According to B1WC, AlGaScN3 in Imm2 (-1% biaxial strain parallel to (001)) has a calculated energy band gap of 2.75 eV.
At the HSE06 hybrid DFT level, AlVO4 in Fd-3m shows a bulk modulus B0 of 208 GPa.
According to HSE06+D3(BJ), AsPO2F6 in P-1 has a lowest zone-centre optic mode frequency (negative when imaginary) of 33.57 1/cm.
At the RPA@r2SCAN level, Ti2MgSrO6 in Fm-3m shows an E_form of -3.05 eV per atom.
According to DFT (PBEsol), Cr2TaS6 in C2/m has a magnetization M of 0.56 μB per atom.
At the DFT-LDA level, CuZnBa in P-6m2 (at the lattice parameters of BaAuCu) shows a calculated energy band gap of 0.00 eV.
According to HSE06+BSE, LaCuO2 in P63/mmc (-0.5% biaxial strain in the (0001) plane) (remark: doubtful) has a binding energy Eb of the lowest-energy direct exciton of 0.766 eV, an energy of the first bright exciton of 3.386 eV and an index of refraction n at a wavelength of 589 nm accounting for electron-hole attraction of 2.293.
At the evGW0@r2SCAN level, Ga2BP3 in P3m1 (+2.4% uniaxial strain along [0001]) shows a calculated Eg^dir of 1.916 eV.
At the r2SCAN+D3(BJ)-ATM level, anti-Ruddlesden–Popper Bi2Ca4O (shear strain of +1.5% between the [100] and [001] directions) (remark: without LO-TO splitting) shows a highest-frequency Γ mode without LO–TO splitting of 328 1/cm.
According to rVV10, PtTeBr2 in P21/m (at the lattice parameters of PtTeCl2) (remark: without LO-TO splitting) has a highest-frequency Γ mode without LO–TO splitting of 210 1/cm.
At the r2SCAN meta-GGA level, PtRh2V in P4/mmm shows an average electron speed at the Fermi level of 3.345 10⁵ m/s, a free-carrier plasma energy averaged over all directions of 5.021 eV, a Drude plasma frequency for light polarized in the basal plane of 5.097 eV, a Drude plasma energy ħω_p along the c axis of 4.867 eV, a direction-averaged resistivity scaling figure of merit (ρ0λ) of 8.601 10⁻¹⁶ Ω m² and a bulk resistivity × MFP, basal plane of 8.430 10⁻¹⁶ Ω m².
At the BEEF-vdW level, Ca3SrS4 in Cmmm shows an orientationally averaged effective hole mass (harmonic average) of 0.550 mₑ, a Voigt–Reuss–Hill shear modulus of 36.61 GPa, a Hill Young's modulus EH of 89.08 GPa, a polycrystalline Poisson's ratio ν (Hill average) of 0.217 and a polycrystalline longitudinal elastic wave velocity vl of 6.007 km/s.
At the MACE-MPA-0 (machine-learned potential) level, CuNa2AsTe4 in I-42m shows an elastic stiffness constant C11 of 17.38 GPa, an elastic stiffness constant C12 of 15.69 GPa, an elastic stiffness constant C13 of 18.05 GPa, an elastic stiffness constant C33 of 38.11 GPa and an elastic stiffness constant C44 of 0.24 GPa.
According to PET-OMat-S (machine-learned potential), AlCr6Si in P4/mmm has a bulk modulus B0 of 151 GPa.
According to DFT (PBEsol), TaZrSi in P-62m (at the lattice parameters of ZrMoSi) (remark: doubtful) has an electron-phonon resistivity at 300 K of 296.9 micro-ohm cm.
According to HSE06 hybrid DFT, B1 cadmium monosulfide (+1% biaxial strain parallel to (110), zero out-of-plane strain) has a lowest zone-centre optic mode frequency (negative when imaginary) of 104.8 1/cm.